Calculated properties

Within r2SCAN+rVV10, the band of the symmetric C-H stretch of CH3 bonded to C (mixed with the antisymmetric C-H stretch of CH2 bonded to C and N; the higher in wavenumber of 2 such; one mode per cell) at the reacting site before the step (O)2Hf(NEtMe)2* + H2O → (O)2Hf(NEtMe)(OH)* + HNEtMe (earlier: Hf(NEtMe)4 binds at O-H and loses NEtMe as HNEtMe, then the grafted group loses NEtMe as HNEtMe to another O-H) on amorphous SiO2 with 4.1 OH per nm² (1.5 nm² cell) (remark: one small patch, and a learned potential made the glass) is found to have an average length of the stretching bonds of 1.093 angstrom, a Cartesian interatomic force constant along the bond of 29.9 eV/Å² and a proportion of the band due to the named motion of 63 %.
Within RPBE, Cr segregated to the coincidence interface between Ru(0001) and Ta-terminated TaN(0001) in the WC structure (areal solute density 1/1.01 nm⁻², commensurate 16:13 surface cells, θ = 13.9°, ε(TaN) = 2.2%, 2.2%) (remark: the same calculation in r2SCAN missed its lab check; an idealized interface, with no sites tried inside the TaN; the conductor would break within itself first) is found to have a Rice-Wang embrittlement energy per solute atom, signed negative for embrittlers and positive for cohesion enhancers, solute ending up on the Ru fracture surface of -0.36 eV.
A pair made of a nitrogen substitutional on oxygen and a nitrogen substitutional on oxygen in θ-aluminum(III) oxide in No. 12 (charge +1, spin 1/2, on the O site with 3 Al at a mean 1.79 Å and the O site with 3 Al at a mean 1.79 Å, about C2h symmetry, nucleus: Al with 4 O at 1.75 to 1.80 Å, 4.56 Å from the atom with the most spin, mean of 4 alike) was studied in HSE (remark: this charge is never the stable one), where its ²⁷Al quadrupolar coupling constant equals 6.04 MHz, its asymmetry of the EFG tensor equals 0.40 and its Voronoi spin population of the atom equals 0.001 electrons.
the aqueous cleavage of the Ge-Ge bond of GeH2(GeH3)-GeH3 (a cluster model of germanium) by HF (6 further explicit waters, etchant at 1 mol/L, an alternative to the lowest path found, direct path with no adduct) was studied in r2SCAN-D4/SMD//B3LYP-D4 (remark: this method missed its lab check; rough, as a constrained structure stands in for a saddle; ωB97M-V's barriers for Ge and SiGe are far above those from measured etch rates), where its overall free-energy barrier ΔG‡ (25 °C, largest climb from the reactants or any earlier minimum) equals 158.6 kJ mol⁻¹.
solid Dy(C10H10F7O2)3(bipy) (C10H10F7O2 has SMILES CC(C)(C)C(=O)C=C([O-])C(F)(F)C(F)(F)C(F)(F)F) (crystalline molecular solid, P21/c symmetry, primitive-cell Z = 4) was studied in r2SCAN+rVV10//rev-vdW-DF2 (remark: the same calculation in rev-vdW-DF2 missed its lab check on differences between like compounds), where its sublimation energy excluding zero-point and thermal contributions equals 218.9 kJ mol⁻¹ and its Δ$_{sub}$H at 298 K (approximated by static Δ$_{sub}$E − 2RT) equals 213.9 kJ mol⁻¹.
Molybdenum at an interstitial site in tetragonal ordered Mg$_{0.5}$Zn$_{0.5}$Se in No. 115 (ordered phase of the alloy) was studied in r2SCAN+rVV10, where its nearest-neighbor Mo-Se distance (charge state +3) equals 2.71 angstrom, its nearest-neighbor Mo-Se distance (charge state +2) equals 2.64 angstrom, its nearest-neighbor Mo-Zn distance (charge state +1) equals 2.57 angstrom, its nearest-neighbor Mo-Zn distance (charge state 0) equals 2.56 angstrom and its nearest-neighbor Mo-Zn distance (charge state -1) equals 2.49 angstrom.
An In atom (bonded to 5 O; 3.43 Å from the defect) at an O vacancy (charge +2; the missing O was bonded to 2 In and 1 Zn; nearest metals Zn at 1.7 Å, In at 2.5 Å, In at 2.6 Å, In at 3.4 Å and In at 3.5 Å) in amorphous In-Ga-Zn-O (In:Ga:Zn = 10:1:1) was studied in LAK on r2SCAN geometries (remark: such values missed their lab check, which had only other elements; a learned potential made the glass), where its ¹¹⁵In nuclear quadrupole coupling constant (C_Q) equals 207 MHz.
Within r²SCAN, an O atom (bonded to 1 In and 3 Zn; to 1 In and 2 Zn without the defect; 2.95 Å from the defect) at interstitial H (charge -1; as H on metal; nearest metals Zn at 1.7 Å, Zn at 1.7 Å, Zn at 2.6 Å, Zn at 2.7 Å and Zn at 3.0 Å) in amorphous In-Ga-Zn-O (In:Ga:Zn = 2:1:3) (remark: such values missed their lab check; a learned potential made the glass; usually not the lowest form at this charge; includes a lasting rearrangement of the glass) is found to have a ¹⁷O quadrupole coupling constant (C_Q) of 2.10 MHz and an asymmetry η$_Q$ of the quadrupole coupling tensor of 0.55.